Ba2O6SnTi in Amm2, No. 38, neutral O vacancy (next to 1 Sn and 1 Ti), 30-atom cell, from the pure elements | MACE-MPA-0+D3(BJ) (machine-learned potential) | formation energy: 4.19 eV
gold(111) slab in Fm-3m, No. 225, 21.6 Å film | DFT-PBE | density of states within about 0.2 eV of the Fermi level: 0.306 states/eV per atom
dicalcium nitride(11-20) slab in R-3m, No. 166, 3.6 Å film | DFT-PBEsol | mean distance to the nearest neighbour: 2.182 Å | distance between the film's outermost nuclei: 1.903 Å | shortest distance between two atoms: 2.182 Å
BiCa12O3P2Sb3 in Fmm2, No. 42 | revPBE+D3(BJ) | electron effective mass: 0.22 electron masses
Bi3SbTe6, isolated sheet | DFT (LDA) | ionization energy: 5.50 eV
Bi3La, thin film exposing the (111) face, about 9 Å thick, with In for the outermost Bi | DFT-PBE (remark: doubtful) | density of states within about 0.2 eV of the Fermi level: 0.696 states/eV per atom
HfSnSSe3 in P3m1, Br substituting for S, 1 in 4 | r2SCAN+D3(BJ) | calculated widest gap near the Fermi level: 0.503 eV | calculated gap between filled and empty levels: 0.000 eV
barium monosilicide(001) slab in Cmcm, No. 63, 6.1 Å film | PBE+D3(BJ) | density of states within about 0.2 eV of the Fermi level: 1.093 states/eV per atom
Ca2P in R-3m, (11-20) surface, 10.4 Å film | DFT-PBE | mean distance to the nearest neighbour: 2.768 Å | distance between the film's outermost nuclei: 8.521 Å | shortest distance between two atoms: 2.694 Å
KFe2As2 in I4/mmm, (101) surface, 7.2 Å film | DFT-PBE | magnetic moment: 0.65 μB per atom
O6Si2Sn in C222, No. 21 | DFT (LDA) (remark: doubtful: it includes the strain energy of another functional's geometry) | formation energy: -2.51 eV per atom
C2IY3 in P-3m1, No. 164 | DFT-PBE | hole mass (harmonic mean over directions): 0.343 m_e